Simulation summary

* kesterite Cu2ZnSnSe4 (I-4), Lu substituting for Sn, 1 in 4: SOGGA ΔE$_{sub}$ -2.10 eV
* cubic Ni$_{4}$AuS$_{8}$ (F$\bar{4}$3m), substitutional In impurity at the Au site, 1 in 4: SevenNet-l3i5 (machine-learned potential) ΔE$_{sub}$ -0.52 eV
* monoclinic ZrSnS$_{2}$Se$_{2}$ (Cc), substitutional Sb impurity at the Sn site, 1 in 4: MACE-MPA-0 (machine-learned potential) ΔE$_{sub}$ 0.49 eV
* orthorhombic Si$_{8}$C$_{7}$Ge (Amm2), substitutional N impurity at the C site (site 1 of 4), 1 in 14: BEEF-vdW ΔE$_{sub}$ -0.06 eV
* Li2CoSnS4 (Pc), Sb substituting for Co, 1 in 4: r2SCAN meta-GGA ΔE$_{sub}$ 2.15 eV
* hexagonal La$_{2}$NiCuGe$_{2}$ (P$\bar{6}$m2), substitutional Zr impurity at the La site, 1 in 8: DFT (PBEsol) ΔE$_{sub}$ 0.62 eV
* trigonal Ta$_{3}$TiV$_{2}$C$_{6}$ (P3m1), substitutional B impurity at the C site (site 2 of 6), 1 in 24: DFT (PBEsol) (remark: doubtful: the cell isn't fully relaxed) ΔE$_{sub}$ 0.57 eV
* trigonal Cd$_{2}$Zn$_{4}$S$_{3}$Te$_{3}$ (P3m1), substitutional Hg impurity at the Cd site (next to 3 S and 1 Te), 1 in 8: r2SCAN-L (remark: doubtful: it includes the strain energy of another functional's geometry) ΔE$_{sub}$ 1.17 eV
* tetragonal SrCoGa$_{5}$ (P4/mmm), substitutional Al impurity at the Ga site (12-fold site), 1 in 20: r2SCAN+SOC ΔE$_{sub}$ 0.31 eV
* orthorhombic In$_{4}$Al$_{2}$P$_{5}$As (Pmm2), substitutional Ga impurity at the Al site (site 1 of 2), 1 in 4: r2SCAN meta-GGA ΔE$_{sub}$ 0.51 eV
* Ti2NbRuAl4 (Pmmm), W substituting for Nb, 1 in 4: PET-MAD-S 1.6 (machine-learned potential) ΔE$_{sub}$ 0.53 eV
* trigonal Zr$_{6}$RhSb$_{2}$ (P31m), substitutional In impurity at the Sb site, 1 in 6: HSE06 hybrid DFT (remark: doubtful: it includes the strain energy of another functional's geometry) ΔE$_{sub}$ 1.73 eV